Calculated properties

* CsVF4 in P2/c: r2SCAN+U average self-force constant of Cs 37 N/m, average self-force constant of V 395 N/m, average self-force constant of F 118 N/m
* HgO in P3$_{2}$21, no. 154: r2SCAN+rVV10 average self-force constant of Hg 210 N/m, average self-force constant of O 164 N/m
* PtO$_{2}$N$_{2}$ in R$\bar{3}$m, no. 166: r2SCAN+rVV10 average self-force constant of Pt 673 N/m, average self-force constant of O 279 N/m, average self-force constant of N 807 N/m
* Mg$_{3}$MoO$_{6}$ in R$\bar{3}$, no. 148: r²SCAN average self-force constant of Mg 150 N/m, average self-force constant of Mo 581 N/m, average self-force constant of O 222 N/m
* ZnIrAsO$_{6}$ in P$\bar{3}$1c, no. 163: r²SCAN average self-force constant of Zn 81 N/m, average self-force constant of Ir 708 N/m, average self-force constant of As 414 N/m, average self-force constant of O 241 N/m
* Ba$_{3}$Al$_{2}$P$_{4}$ in C2/c, no. 15: r2SCAN+rVV10 average self-force constant of Ba 66 N/m, average self-force constant of Al 145 N/m, average self-force constant of P 116 N/m
* double perovskite Cs2NaBiF6: r²SCAN average self-force constant of Cs 33 N/m, average self-force constant of Na 56 N/m, average self-force constant of Bi 242 N/m, average self-force constant of F 56 N/m
* stannite Cu$_{2}$BeSnS$_{4}$: r²SCAN average self-force constant of Cu 67 N/m, average self-force constant of Be 116 N/m, average self-force constant of Sn 206 N/m, average self-force constant of S 156 N/m
* Cu$_{6}$TaVS$_{8}$ in P$\bar{4}$m2, no. 115: r²SCAN average self-force constant of Cu 85 N/m, average self-force constant of Ta 451 N/m, average self-force constant of V 375 N/m, average self-force constant of S 167 N/m
* Ta3P6TeO24 in R3: r²SCAN average self-force constant of Ta 538 N/m, average self-force constant of P 950 N/m, average self-force constant of Te 280 N/m, average self-force constant of O 333 N/m
* Na2AgSb in Cmcm: r2SCAN+rVV10 average self-force constant of Na 26 N/m, average self-force constant of Ag 72 N/m, average self-force constant of Sb 91 N/m
* MgZnHfO4 in Imma: r²SCAN average self-force constant of Mg 176 N/m, average self-force constant of Zn 138 N/m, average self-force constant of Hf 399 N/m, average self-force constant of O 207 N/m